Calculated properties

hafnium(IV) silicate (HfSiO4) (I41/amd), Cu_{Hf}, net spin moment: 3 μB for charge 0, 2 μB for charge -1 | DD-r2SCAN (remark: the same atoms are lower as another defect; the spin is unsure; such values missed their lab check) | E_rel (q = 0, from the q = -1 geometry): 1.10 eV | Huang–Rhys factor on the q = 0 potential energy surface, starting from the q = -1 structure: 28 | effective phonon energy ħΩ in charge state 0, along the 0/-1 configuration coordinate: 32 meV | E_rel (q = -1, from the q = 0 geometry): 1.45 eV | Huang–Rhys factor on the q = -1 potential energy surface, starting from the q = 0 structure: 33 | effective phonon energy ħΩ in charge state -1, along the 0/-1 configuration coordinate: 38 meV